amorphous In-Ga-Zn oxide (In:Ga:Zn = 1:4:1), O atom (bonded to 1 In, 2 Ga and 1 Zn; to 1 In and 2 Ga without the defect; 2.65 Å from the defect) at an O vacancy with one H 2.6 Å away (charge -1; as H on metal; the missing O was bonded to 1 In and 2 Ga; the metals nearest to the vacant site are Ga at 1.4 Å, In at 1.9 Å, Ga at 2.1 Å, Zn at 3.1 Å and Ga at 3.4 Å); DFT (r2SCAN) (remark: such values missed their lab check; a learned potential made the glass; metals trap two of the electrons, and in HSE06 such forms are almost never as stable as charge +1); nuclear quadrupole coupling constant C_Q of ¹⁷O -1.69 MHz; EFG asymmetry parameter η 0.41
clean rutile GeO$_{2}$(110), ordered monolayer of the thiol C18H38S (R-SH → RS* + H*, R = octadecyl, H* on a surface anion), packing density 2.8 molecules/nm², 1 per supercell; rev-vdW-DF2 (remark: sensitive to the slab's thickness); N$_{gauche}$ in the tails 0 per cell; average number of bonds to the surface 1 per molecule; distance from the adsorbed molecule's S to the surface Ge it is bonded to 2.31 Å
outward migration of chlorine at the Ni/Si-terminated (111) surface of NiSi, axes b < a < c, 1.3 Cl atoms/nm², from its most stable site 2.15 to 4.3 Å deep to that on the surface; rev-vdW-DF2 (remark: not checked against measurements; a whole plane shifted sideways, so it may depend on the slab's size; metastable, as a structure with a displaced host atom lies over 1 eV lower; rough, as the saddle is mainly a motion of other atoms; the saddle leads to a state with a displaced host atom); shift in activation energy due to zero-point vibrations -0.01 eV
hexagonal La$_{2}$O$_{3}$ [P$\bar{3}$m1], vacancy–hafnium defect pair (v$_{La}$–Hf$_{La}$), charge -3, spin 1/2, about C1 symmetry, nucleus: La with 7 O at 2.32 to 2.76 Å, 6.77 Å from the atom with the most spin; DD-PBE0 on HSE06 geometries (remark: not fully relaxed; probably depends on the cell's size); integrated spin magnetization in the atom's Voronoi volume 0.005 electrons